Q: What does r2SCAN+rVV10 give for YSbSe3 in R3m?
A: The total magnetic moment per atom is 0.00 μB per atom.